At the DFT (PBE) level, AuCu3-type Tl3La (remark: doubtful) shows a density of states N(E) averaged over approximately EF ± 0.4 eV of 0.473 states/eV per atom.
According to WC, orthorhombic WTaC2 (space group Pmm2) has a density of states N(E) averaged over approximately EF ± 0.4 eV of 0.542 states/eV per atom.
According to r2SCAN meta-GGA, a neutral Al interstitial in hcp Al (space group P63/mmc) (48-atom cell) (remark: doubtful) has a density of states N(E) averaged over approximately EF ± 0.4 eV of 0.409 states/eV per atom.
According to r2SCAN meta-GGA, As substituting for C (next to 4 Ta) in TaSiC2 (space group P3m1) (1 in 16) has a density of states N(E) averaged over approximately EF ± 0.4 eV of 0.249 states/eV per atom.
At the DFT (PBEsol) level, the neutral tin vacancy (V(Sn)) (next to 4 Sn) in trigonal SnGe (space group P3m1) (32-site supercell) shows a density of states N(E) averaged over approximately EF ± 0.4 eV of 0.272 states/eV per atom.
According to r2SCAN+D3(BJ), Br substituting for S (site 1 of 4) in Zr3PtS4Te4 (space group Pm) (1 in 8) has a density of states N(E) averaged over approximately EF ± 0.4 eV of 0.215 states/eV per atom.
According to DFT (PBE), hexagonal Pt5Ba (space group P6/mmm) has a density of states N(E) averaged over approximately EF ± 0.4 eV of 0.753 states/eV per atom.
According to DFT-LDA, monoclinic InAlMg2 (space group P2/m) has a density of states N(E) averaged over approximately EF ± 0.4 eV of 0.389 states/eV per atom.
At the r2SCAN meta-GGA level, Zr2Mo2S7Br (space group Cm) (far pair) (remark: doubtful) shows a density of states N(E) averaged over approximately EF ± 0.4 eV of 0.351 states/eV per atom.
According to r2SCAN meta-GGA, Cu2NiO4 (space group Imma) has a density of states N(E) averaged over approximately EF ± 0.4 eV of 0.624 states/eV per atom.
At the DFT (PBEsol) level, a neutral oxygen interstitial (O(i)) in orthorhombic V3NbO8 (space group Cmmm) (24-site supercell) shows a density of states N(E) averaged over approximately EF ± 0.4 eV of 0.397 states/eV per atom, a spin polarization around the Fermi energy of 63.90 %, a total spin magnetic moment of the cell of 5.976 μB and a largest local spin magnetic moment μ_spin of 0.950 μB.
According to TPSS, orthorhombic NiPtCo2 (space group Pmmm) has a density of states N(E) averaged over approximately EF ± 0.4 eV of 1.053 states/eV per atom, a spin polarization around the Fermi energy of -65.15 % and a largest local spin magnetic moment μ_spin of 1.766 μB.
At the DFT (PBE) level, hexagonal AlB2 (aluminum diboride) (space group P6/mmm) shows a density of states N(E) averaged over approximately EF ± 0.4 eV of 0.127 states/eV per atom.
According to SCAN, δ-Ni2Al3 has a density of states N(E) averaged over approximately EF ± 0.4 eV of 0.282 states/eV per atom.
At the r2SCAN meta-GGA level, silicon on the carbon site (Si(C)) in trigonal TiHf2CN2 (space group P3m1) (1 in every 4 substituted) shows a density of states N(E) averaged over approximately EF ± 0.4 eV of 0.280 states/eV per atom.
At the DFT (PBE) level, a neutral strontium interstitial (Sr(i)) in hexagonal Au3PtSr4As4 (space group P63/mmc) (24-site supercell) (remark: doubtful) shows a density of states N(E) averaged over approximately EF ± 0.4 eV of 0.228 states/eV per atom.